DFT results

A (11-20) film of RuCo2PtAl4 (about 8 Å thick ({110} on the underlying cubic axes), with Si for the outermost Al) was studied in PBEsol, where its density of states within about 0.2 eV of the Fermi level equals 0.554 states/eV per atom, its spin polarisation near the Fermi level equals -7.14 % and its largest spin moment on one atom equals 0.320 μB.